Calculated properties

SrPt₂Si₂ (P4/nmm)
functional: r²SCAN+rVV10
ρ: 9.78 g/cm^3
E_compound − E_competing phases: 5 meV per atom
E_coh: 5.73 eV per atom
DOS(E_F): 0.41 per eV per atom

Ca₈SnO₆ (Cmmm)
functional: r²SCAN
ρ: 3.34 g/cm^3
E_compound − E_competing phases: 220 meV per atom
E_coh: 4.99 eV per atom

NaHSe (P2₁/m)
functional: r²SCAN
ρ: 2.95 g/cm^3
E_compound − E_competing phases: -43 meV per atom
E_coh: 2.69 eV per atom

Mg₂BiI (R-3m)
functional: GGA-PBE
ρ: 4.30 g/cm^3
E_compound − E_competing phases: 104 meV per atom
E_coh: 2.15 eV per atom

CaPt₂Al₂ (I4/mmm)
functional: GGA-PBEsol
ρ: 8.70 g/cm^3
DOS(E_F): 0.41 per eV per atom

PbPtO₃ (R-3)
functional: r²SCAN
ρ: 9.03 g/cm^3
E_compound − E_competing phases: 29 meV per atom
E_coh: 4.29 eV per atom

AlSbO₄ (I4₁md)
functional: r²SCAN
ρ: 5.76 g/cm^3
E_compound − E_competing phases: -110 meV per atom
E_coh: 5.23 eV per atom

KBiF₄ (R-3m)
functional: GGA-PBEsol
ρ: 5.26 g/cm^3

chalcopyrite CdSnP₂ (I-42d)
functional: r²SCAN
ρ: 4.77 g/cm^3
E_compound − E_competing phases: -26 meV per atom
E_coh: 2.95 eV per atom
lab value: density = 4.86 g/cm³ (chalcopyrite, from lattice constants)

anatase TiO2 (I41/amd)
functional: r²SCAN
ρ: 3.88 g/cm^3
E_compound − E_competing phases: -151 meV per atom
E_coh: 6.78 eV per atom
lab value: density = 3.9 g/cm³ (anatase), cohesive energy = 6.5625 eV per atom (anatase, 0 K)

TlP₂ON₃ (Ima2)
functional: r²SCAN
ρ: 5.75 g/cm^3
E_compound − E_competing phases: 2 meV per atom
E_coh: 4.54 eV per atom

SrCaS2 (R-3m)
functional: r²SCAN
ρ: 3.15 g/cm^3
E_compound − E_competing phases: 13 meV per atom

W2CoB2 (Immm)
functional: r²SCAN
ρ: 14.65 g/cm^3
E_compound − E_competing phases: -17 meV per atom
E_coh: 7.03 eV per atom
DOS(E_F): 0.47 per eV per atom

ThSnSe (P4/nmm)
functional: GGA-PBEsol
ρ: 9.29 g/cm^3
DOS(E_F): 0.33 per eV per atom

SrIBrF (C2/m)
functional: r²SCAN
ρ: 4.51 g/cm^3
E_coh: 3.81 eV per atom

BaZn₂ (P6/mmm)
functional: r²SCAN
ρ: 5.26 g/cm^3
E_compound − E_competing phases: 30 meV per atom
E_coh: 1.86 eV per atom
DOS(E_F): 0.69 per eV per atom

CsP₂ (Cmcm)
functional: r²SCAN+rVV10
ρ: 3.09 g/cm^3
E_compound − E_competing phases: 87 meV per atom
E_coh: 3.11 eV per atom
DOS(E_F): 0.17 per eV per atom

NaNbTeS (P-3m1)
functional: r²SCAN
ρ: 5.34 g/cm^3
E_coh: 4.21 eV per atom

KPb₂SbTe₄ (R-3m)
functional: r²SCAN+rVV10
ρ: 6.45 g/cm^3
E_compound − E_competing phases: 0 meV per atom
E_coh: 3.04 eV per atom

Cs2MgGeCl6 (Fm-3m)
functional: r²SCAN+rVV10
ρ: 3.49 g/cm^3
E_compound − E_competing phases: 29 meV per atom
E_coh: 3.48 eV per atom

PrPdCdZn3 (R3m)
functional: r²SCAN
ρ: 8.45 g/cm^3
DOS(E_F): 0.51 per eV per atom

Cs₂HfTe₃ (Cmcm)
functional: r²SCAN+rVV10
ρ: 5.23 g/cm^3
E_compound − E_competing phases: -17 meV per atom
E_coh: 3.85 eV per atom

Cd₂PbAs₂ (P-3m1)
functional: r²SCAN+rVV10
ρ: 7.74 g/cm^3
E_compound − E_competing phases: -29 meV per atom
E_coh: 2.54 eV per atom

Th2Au3N2 (I4/mmm)
functional: r²SCAN
ρ: 12.62 g/cm^3
E_coh: 5.65 eV per atom
DOS(E_F): 0.168 per eV per atom